Q: What does GGA-PBE give for WC-type NV?
A: The mean Fermi velocity is 2.436 10⁵ m/s and the energy relative to the rocksalt structure is -195.7 meV/atom.

Task: estimate the DFT-LDA result for Ni2O2Se in I41md (at 4.5 GPa).
Answer: density of states within about 0.2 eV of the Fermi level 0.864 states/eV per atom, spin polarisation near the Fermi level 21.91 % and largest spin moment on one atom 0.685 μB

Task: estimate the CHGNet 0.3.0 (machine-learned potential) result for Au2Mn in I4/mmm.
Answer: lowest optical phonon at the zone centre (negative if imaginary) 61.41 cm⁻¹

Q: What does GGA-PBE give for Co4GeIn in P-6m2?
A: The density of states within about 0.2 eV of the Fermi level is 1.750 states/eV per atom, the spin polarisation near the Fermi level is -65.72 % and the largest spin moment on one atom is 1.359 μB.

Task: estimate the MACE-MPA-0+D3(BJ) (machine-learned potential) result for GeO8Si3 in P2/m.
Answer: shear modulus (Hill average) 189.0 GPa, Young's modulus (Hill average) 461.4 GPa, Poisson's ratio (Hill average) 0.221, longitudinal speed of sound in a polycrystal 10.57 km/s, transverse speed of sound in a polycrystal 6.327 km/s and elastic Debye temperature 1027 K

Task: estimate the vdW-DF-cx result for TaW5N6 in P-6m2.
Answer: volume 10.3 Å³/atom

Task: estimate the GGA-PBEsol result for TaRuCN in R3m (remark: doubtful: the gap is so narrow that the bands may be inverted).
Answer: hole mass (harmonic mean over directions) 0.074 m_e

Task: estimate the GGA-PBE result for Al2NP in P3m1.
Answer: volume 15.2 Å³/atom

Q: What does r²SCAN give for LaNaO6Ti2 in Imm2 (remark: doubtful)?
A: The electron effective mass is 0.81 m_e.

Task: estimate the GFN1-xTB (tight binding) result for GeSi2Sn in Pm (under biaxial strain of +4.5% in the (010) plane).
Answer: energy relative to the unstrained cell 29.86 meV/atom and mean in-plane stress, positive in tension 3.386 GPa

Q: What does GGA-PBE give for C3HfNbW in P3m1?
A: The formation energy is -0.51 eV/atom.

Task: estimate the GGA-PBE result for C3Si2Sn in Cm (under biaxial strain of -0.75% in the (001) plane).
Answer: hole mass (harmonic mean over directions) 0.458 m_e, energy relative to the unstrained cell 1.918 meV/atom and mean in-plane stress, positive in tension -3.376 GPa

Task: estimate the GGA-PBEsol result for Sc2InAlN4 in C2/m (+2.4% uniaxial strain along [100]) (remark: without LO-TO splitting).
Answer: highest zone-center phonon 642 cm-1

Q: What does GGA-PBE give for TiGeSi in F222 (-3% uniaxial strain along [001])?
A: The density of states within about 0.2 eV of the Fermi level is 0.335 states/eV per atom and the uniaxial stress, positive in tension is -10.65 GPa.

Task: estimate the DFT-LDA result for CsCl-type CuZr (under biaxial strain of +3% in the (111) plane).
Answer: density of states within about 0.2 eV of the Fermi level 1.358 states/eV per atom, mean Fermi velocity 3.021 10⁵ m/s and energy relative to the unstrained cell 17.20 meV/atom

Q: What does GGA-PBE give for GePd4Sn in P-6m2?
A: The computed band gap is 0.00 eV.